DFT results

Q: What does PBEsol + defect scattering theory give for the point defect S_Ru in ruthenium metal (No. 194)?
A: The orientationally averaged specific residual resistivity (dilute limit) is 9.49 μΩ cm per at.%.

Task: estimate the RPBE + defect scattering theory result for C substituting for Si in an off-center position in ruthenium monosilicide (No. 221) (remark: not checked against measurements).
Answer: residual resistivity increase per at.% of defects, dilute limit 8.79 μΩ cm per at.%

Q: What does PBEsol + defect scattering theory give for the point defect Luᵢ in LuAl₃ (No. 221) (with one aluminum atom dislodged from its original site) (remark: not checked against measurements; less reliable, as a host atom has left its site; another form may be the real one)?
A: The residual resistivity increase per at.% of defects, dilute limit is 28.5 μΩ cm per at.%.

Task: estimate the RPBE + defect scattering theory result for the point defect Fᵢ in metallic rhodium (No. 225).
Answer: residual resistivity increase per at.% of defects, dilute limit 4.16 μΩ cm per at.%

Task: estimate the PBEsol + defect scattering theory result for Ti vacancy in TiSi2 (Fddd) (with a the shortest axis and c the longest) (remark: not checked against measurements).
Answer: orientationally averaged specific residual resistivity (dilute limit) 34.2 μΩ cm per at.%

Task: estimate the PBEsol + defect scattering theory result for the point defect Oᵢ in AlIr (No. 221) (remark: not checked against measurements; spin-orbit coupling would change it).
Answer: residual resistivity increase per at.% of defects, dilute limit 28.2 μΩ cm per at.%

Task: estimate the PBEsol + defect scattering theory result for the point defect Nᵢ in CaAl₄ (No. 139) (remark: not checked against measurements).
Answer: orientationally averaged specific residual resistivity (dilute limit) 27.6 μΩ cm per at.%

Task: estimate the RPBE + defect scattering theory result for the point defect In_Si in nickel monosilicide (No. 62) (remark: not checked against measurements).
Answer: orientationally averaged specific residual resistivity (dilute limit) 3.36 μΩ cm per at.%

Task: estimate the PBEsol + defect scattering theory result for the point defect Oᵢ in Mo₃Al₈ (No. 12) (unit cell angle β = 101°) (remark: not checked against measurements; only the initial slope, as a whole at.% may add far less; may not be converged with the cell's size).
Answer: orientationally averaged specific residual resistivity (dilute limit) 12300 μΩ cm per at.%

Task: estimate the PBEsol + defect scattering theory result for the point defect Nb_Co in cobalt monosilicide (No. 198) (remark: not checked against measurements; only the initial slope, as a whole at.% may add far less; may not be converged with the cell's size; it's magnetic in only some functionals).
Answer: residual resistivity increase per at.% of defects, dilute limit 2900 μΩ cm per at.%

Task: estimate the PBEsol + defect scattering theory result for the point defect Pt_Al in Al₃Pt₂ (No. 164) (aluminum site, Wyckoff 1a) (remark: not checked against measurements; spin-orbit coupling would change it).
Answer: orientationally averaged specific residual resistivity (dilute limit) 23.4 μΩ cm per at.%

Q: What does r2SCAN + defect scattering theory give for the point defect Ge_Ta in tantalum metal (No. 229)?
A: The residual resistivity increase per at.% of defects, dilute limit is 5.87 μΩ cm per at.%.

Task: estimate the LAK + defect scattering theory result for Pt vacancy in PtSi (Pnma) (remark: not checked against measurements; the crystal distorts easily, so it may depend on the cell).
Answer: orientationally averaged specific residual resistivity (dilute limit) 37.2 μΩ cm per at.%

Task: estimate the PBEsol + defect scattering theory result for the point defect V_Ni in Al₃Ni₅ (No. 65) (Ni on Wyckoff site 4h, axes chosen so that a < b) (remark: not checked against measurements).
Answer: orientationally averaged specific residual resistivity (dilute limit) 17.6 μΩ cm per at.%

Task: estimate the PBEsol + defect scattering theory result for the point defect Zn_Al in aluminum (No. 225).
Answer: residual resistivity increase per at.% of defects, dilute limit 0.221 μΩ cm per at.%

Q: What does PBEsol + defect scattering theory give for the point defect Cᵢ in Al₃Ru₂ (No. 139) (remark: not checked against measurements; may not be converged with the cell's size)?
A: The orientationally averaged specific residual resistivity (dilute limit) is 40.5 μΩ cm per at.%.